Simulation summary

[harmonic transition-state theory on rev-vdW-DF2] the reaction cyclo[C(CCH)CHCHCHCHCH]* → cyclo[C(CCH)CCHCHCHCH]* + H* on Mo(110) precovered with 10.7 O per nm², 1.12 nm² cell (remark: this method missed its lab check on clean surfaces' barriers; the layer rearranges into a higher form than its reference, and a lower one may exist; the layer rearranges into a lower form than its reference; the layer has a lower arrangement that the search missed): log10 of the backward rate constant in s⁻¹ (300 °C, per site at unit coverages) = 3.9
[harmonic transition-state theory on RPBE//rev-vdW-DF2] *C2H6 → *C2H5 + *H over Ru(0001): log10 of the backward rate constant in s⁻¹ (300 °C, per site at unit coverages) = 7.1, log10 of the reaction probability per collision from the gas (300 °C) = -10.8
[harmonic transition-state theory on rev-vdW-DF2] reaction Al(CH3)3Cl* + TiCpCl2* → Ti(CH3)CpCl2* + Al(CH3)2Cl* on Al-terminated Al3Ti(110) (remark: this method missed its lab check on barriers; an adsorbate has partly split; only an estimate, as no saddle converged): log10 of the backward rate constant in s⁻¹ (300 °C, per site at unit coverages) = 3.9
[harmonic transition-state theory on rev-vdW-DF2] reaction AlH(CH3)2* → Al(CH3)2* + H* on Al-terminated θ-CuAl2(001) precovered with 2.2 acac per nm², 1.83 nm² cell, acac: acetylacetonate (remark: this method missed its lab check on clean surfaces' barriers; the surface itself rearranges; the layer has a lower arrangement that the search missed; counts from the reactant's rearranged layer): log10 of the backward rate constant in s⁻¹ (300 °C, per site at unit coverages) = 10.2
[harmonic transition-state theory on RPBE//rev-vdW-DF2] the reaction NbCp(CO)4* → Nb(CO)4* + (Cp)* on Si-terminated NbSi2(10-12) (remark: the surface itself rearranges; the barrier may be far too high, as the path may not begin at the reactant's lowest pose): log10 of the backward rate constant in s⁻¹ (300 °C, per site at unit coverages) = -3.4
[harmonic transition-state theory on rev-vdW-DF2] reaction Rh(acac)3* → Rh(CH3C(O)CHC(CH2)O)(acac)2* + H* on Rh(111) precovered with 23.5 B per nm², 1.57 nm² cell, acac: acetylacetonate (remark: this method missed its lab check on clean surfaces' barriers; the surface itself rearranges; the layer rearranges into a higher form than its reference, and a lower one may exist; the layer has a lower arrangement that the search missed; the search may have missed a lower arrangement of the layer): log10 of the backward rate constant in s⁻¹ (300 °C, per site at unit coverages) = -18.6
[harmonic transition-state theory on RPBE//rev-vdW-DF2] reaction Mo((CH3)3CN)(NH3)* → Mo((CH3)3CN)* + NH3* on Mo/N-terminated β-Mo2N(001) (remark: the program warned about an electronic state): log10 of the backward rate constant in s⁻¹ (300 °C, per site at unit coverages) = 6.0
[harmonic transition-state theory on rev-vdW-DF2] the reaction O2* → 2 O* on Al-terminated Al3Ta(110) (remark: this method missed its lab check on barriers; it probably has a faster way to split; no saddle, as the path falls straight to the products; a reactant or product has no intact minimum): log10 of the backward rate constant in s⁻¹ (300 °C, per site at unit coverages) = -31.0
[harmonic transition-state theory on r²SCAN+rVV10//rev-vdW-DF2] reaction Co(Me-amd)2* → Co(CH3NC(CH3)NCH2)(Me-amd)* + H* on Al/Co-terminated CoAl(110), Me-amd: N,N'-dimethylacetamidinate (remark: the same calculation in rev-vdW-DF2 missed its lab check on barriers; the energy of spin polarization is rev-vdW-DF2's; may be bound too weakly, as this method favours another spin; the slab's lower magnetic state isn't used): log10 of the backward rate constant in s⁻¹ (300 °C, per site at unit coverages) = 3.3
[harmonic transition-state theory on optB88-vdW//rev-vdW-DF2] *SiH2(CH3)2 → *SiH(CH3)2 + *H over Ir(111) (remark: the same calculation in rev-vdW-DF2 missed its lab check on barriers; it probably has a faster way to split; no saddle, as the path falls straight to the products; a reactant or product has no intact minimum): log10 of the backward rate constant in s⁻¹ (300 °C, per site at unit coverages) = 1.2
[harmonic transition-state theory on r²SCAN+rVV10//rev-vdW-DF2] bond-breaking step that turns adsorbed AlFI2 into adsorbed AlFI plus iodine adatom on Al/Ni-terminated NiAl(110) (remark: the same calculation in rev-vdW-DF2 missed its lab check on barriers): log10 of the backward rate constant in s⁻¹ (300 °C, per site at unit coverages) = 9.8, log10 of the reaction probability per collision from the gas (300 °C) = 0.0
[harmonic transition-state theory on rev-vdW-DF2] decomposition AlH2Br* → AlHBr* + H* over Al-terminated γ-TiAl(110) (remark: this method missed its lab check on barriers): log10 of the backward rate constant in s⁻¹ (300 °C, per site at unit coverages) = 9.1, log10 of the reaction probability per collision from the gas (300 °C) = 0.0
[harmonic transition-state theory on RPBE//rev-vdW-DF2] the reaction CH3C(CH2)CH3* → CH3C(CH2)CH2* + H* on Al/Rh-terminated RhAl(110): log10 of the backward rate constant in s⁻¹ (300 °C, per site at unit coverages) = 6.2, log10 of the reaction probability per collision from the gas (300 °C) = -11.9
[harmonic transition-state theory on RPBE//rev-vdW-DF2] cleavage of hydrogen from surface-bound SiH3OCH(CH3)2, with SiH2OCH(CH3)2 and H both staying adsorbed, on C54-TiSi2(111) terminated by silicon: log10 of the backward rate constant in s⁻¹ (300 °C, per site at unit coverages) = 7.9, log10 of the reaction probability per collision from the gas (300 °C) = -8.4
[harmonic transition-state theory on RPBE//rev-vdW-DF2] decomposition of adsorbed PH to H and P adatoms over nickel-terminated delta-Ni2Si(100) (lattice constants ordered b < a < c) (remark: the surface itself rearranges): log10 of the backward rate constant in s⁻¹ (300 °C, per site at unit coverages) = 8.1
[harmonic transition-state theory on optB88-vdW//rev-vdW-DF2] elementary step *SiHCl2 → *SiCl2 + *H over Sc/Si-terminated ScSi(010) (lattice parameters ordered c < a < b) (remark: the same calculation in rev-vdW-DF2 missed its lab check on barriers; the path may rise further; only an estimate, as no saddle converged; a reactant or product has no intact minimum; further bonds break past the saddle): log10 of the backward rate constant in s⁻¹ (300 °C, per site at unit coverages) = 6.6
[harmonic transition-state theory on r²SCAN+rVV10//rev-vdW-DF2] elementary step SiC* → C* + Si* on Al3Sc(111) (Al/Sc-terminated) (remark: the same calculation in rev-vdW-DF2 missed its lab check on barriers; an adsorbed atom has sunk below the surface): log10 of the backward rate constant in s⁻¹ (300 °C, per site at unit coverages) = -0.2
[harmonic transition-state theory on rev-vdW-DF2] the reaction CHNH2* → CNH2* + H* on Si-terminated PtSi(011) (axes b < a < c) (remark: this method missed its lab check on barriers; the surface itself rearranges): log10 of the backward rate constant in s⁻¹ (300 °C, per site at unit coverages) = 2.7
[harmonic transition-state theory on optB88-vdW//rev-vdW-DF2] the reaction SiI2N(C(CH3)(NCH3))(CH3)* → Me-amd* + SiI2* on Ni/Si-terminated NiSi(111), Me-amd: N,N'-dimethylacetamidinate (remark: the same calculation in rev-vdW-DF2 missed its lab check on barriers; the surface itself rearranges; a bond is so stretched that an adsorbate may be little more than its pieces; only an estimate, as no saddle converged): log10 of the backward rate constant in s⁻¹ (300 °C, per site at unit coverages) = 5.5
[harmonic transition-state theory on RPBE//rev-vdW-DF2] SiI2N(CH3)2(ads) → N(CH3)2(ads) + SiI2(ads) on Si-terminated t-MoSi2(112) (remark: a pose with a barely broken bond is lower): log10 of the backward rate constant in s⁻¹ (300 °C, per site at unit coverages) = 7.2
[harmonic transition-state theory on rev-vdW-DF2] the reaction H2O* + Cl* → HCl* + OH* on Al-terminated RuAl(100) (remark: this method missed its lab check on barriers): log10 of the backward rate constant in s⁻¹ (300 °C, per site at unit coverages) = 12.4
[harmonic transition-state theory on RPBE//rev-vdW-DF2] dissociation of adsorbed CH3CH2CH2CH3 into adsorbed CH3CH2CH2CH2 and adsorbed H on the Ru/Si-terminated (110) surface of CsCl-type RuSi: log10 of the backward rate constant in s⁻¹ (300 °C, per site at unit coverages) = 8.5, log10 of the reaction probability per collision from the gas (300 °C) = -17.3